Simulation summary

Calculations on carbon substituting for nitrogen (CN) (site 2 of 4) in ordered TaW$_{0.5}$Mo$_{1.5}$N$_2$ [P4mm, #99] (1 in 16) with r2SCAN+rVV10 yield a DOS near E$_F$ (about ±0.4 eV) of 0.281 states/eV per atom.
With vdW-DF3-opt1, we obtain for Zn$_2$Sn$_2$PBi$_3$ [C2, #5] (remark: doubtful: it includes the strain energy of another functional's geometry) a ΔE$_f$ of 0.05 eV atom⁻¹.
With r2SCAN meta-GGA, we obtain for In substituting for Hg (site 2 of 2) in CdHg3Zn4Te8 [Pmm2] (1 in 6) a substitutional energy of 0.22 eV.
With r2SCANh, we obtain for the indium gallium aluminum arsenide InGa$_4$AlAs$_6$ [P3, #143] a calculated E$_g$ of 1.26 eV.
With r2SCAN meta-GGA, we obtain for calcium substituting for barium (CaBa) (next to 3 O) in barium iridium oxide Ba$_6$IrO$_2$ [C2/m, #12] (1 in 18) a DOS near E$_F$ (about ±0.4 eV) of 0.651 states/eV per atom.
With BEEF-vdW, we obtain for ordered ZnSe$_{0.25}$S$_{0.75}$ [Cm, #8] a calculated E$_g$ of 1.72 eV.
With SevenNet-l3i5 (machine-learned potential), we obtain for Cs3Ag2I [C2/c] an atomic volume of 62.5 Å³ per atom.
With r2SCAN+D3(BJ), we obtain for lead substituting for bismuth (PbBi) in bismuth indium selenide BiIn$_3$Se$_6$ [P2$_1$/m, #11] (1 in 4) a unit-cell edge length a of 11.21 angstrom, a unit-cell parameter b of 4.023 angstrom, a c lattice constant of 12.93 angstrom, an average nearest-neighbor distance at the 7-coordinate dopant site of 3.069 angstrom and a volume change per atom of -1.248 %.
With CHGNet 0.3.0 (machine-learned potential), we obtain for a (001)-oriented surface of iridium indium oxide IrInO$_4$ [P2$_1$/c, #14] (13.1 Å film) a surface energy per unit area of 0.83 J/m².
Calculations on a (100)-oriented surface of barium indium phosphide BaInP [P4/nmm, #129] (11.3 Å film) with HSEsol+SOC (remark: doubtful: it includes the strain energy of another functional's geometry) yield a surface energy per unit area of 0.62 J/m².
Calculations on the (001) surface of PtBiS [P213] (12.6 Å film) with MS-B86bl (remark: doubtful: it includes the strain energy of another functional's geometry) yield a surface energy per unit area of 0.33 J/m².
Calculations on oxygen substituting for chlorine (OCl) (site 3 of 3) in TiN$_3$Cl$_3$ [P$\bar{1}$, #2] (8.33% O) with r2SCAN+D3(BJ) yield a unit-cell edge length a of 5.669 angstrom, a unit-cell parameter b of 6.847 angstrom, a c lattice constant of 7.484 angstrom, a ⟨d$_{NN}$⟩ at the dopant site of 1.799 angstrom and a volume change per atom of 1.057 %.
Calculations on a neutral copper-on-zinc antisite defect (CuZn) in intermetallic NiCuZnAl [P4mm, #99] (32-atom cell) with BLYP yield a DOS near E$_F$ (about ±0.4 eV) of 0.344 states/eV per atom.
Calculations on intermetallic Sc$_4$TiIn$_5$ [P4/mmm, #123] with GGA-PBEsol (remark: doubtful: two programs disagree under PBEsol) yield a DOS near E$_F$ (about ±0.2 eV) of 0.741 states/eV per atom.
With GGA-PBEsol, we obtain for the cobalt niobium germanide CoNbGe$_2$ [P4/nmm, #129] a DOS near E$_F$ (about ±0.4 eV) of 0.644 states/eV per atom.
Calculations on intermetallic CoAg$_2$Al$_2$ (100) [I4mm, #107] (11.8 Å film) with PET-OMat-S (machine-learned potential) yield a surface energy per unit area of 1.22 J/m².
Calculations on a neutral vacant gold site (VAu) (site 1 of 7) in gold copper germanide Au$_{14}$CuGe [Amm2, #38] (32-atom cell, from the pure elements) with SevenNet-0 (machine-learned potential) (remark: doubtful: it relaxed to a cell whose proportions differ from the given one's by over 8%) yield a defect formation enthalpy ΔH$_f$ of 0.21 eV.
Calculations on Bi substituting for Ge in GeO2 [Ima2] (1 in 12) with DD-r2SCANH yield a calculated gap between the highest occupied and lowest unoccupied levels of 4.681 eV, a total spin moment per cell of 1 Bohr magnetons and a largest atomic spin magnetic moment of 0.429 Bohr magnetons.
With GGA-PBEsol, we obtain for antimony substituting for selenium (SbSe) in Fr$_3$TeSe [P3, #143] (1 in 6) a calculated widest band gap in the vicinity of the Fermi level of 0.446 eV and a calculated gap between the highest occupied and lowest unoccupied levels of 0.000 eV.
Calculations on the (100) surface of TaNbIn [I4mm] (3.5 Å film) with PET-OMAD-S (machine-learned potential) yield a surface energy per unit area of 2.13 J/m².
With r2SCAN meta-GGA, we obtain for Zn substituting for Cu (site 2 of 5) in SrZrCu10 [Pmmm] (1 in 20) a unit-cell edge length a of 4.019 angstrom, a unit-cell parameter b of 5.035 angstrom, a c lattice constant of 8.740 angstrom, an average nearest-neighbor distance at the 8-coordinate dopant site of 2.607 angstrom and a volume change per atom of 0.752 %.
Calculations on silver ferrite (001) [C2/c, #15] (9.9 Å film) with HISS (remark: doubtful: the run may have ended in a false, metastable or unconverged electronic or spin state) yield a largest atomic spin magnetic moment of 2.587 Bohr magnetons.
Calculations on cadmium substituting for gold (CdAu) in intermetallic Pd$_2$Au [I4/mmm, #139] (1 in 9) with rev-vdW-DF2 yield a DOS near E$_F$ (about ±0.4 eV) of 1.169 states/eV per atom.
Calculations on Cu substituting for Ga in SC16 GaAs [Pa-3] (1 in 32) with r2SCAN+D4+SOC (remark: doubtful: it includes the strain energy of another functional's geometry) yield a substitutional energy of 1.27 eV.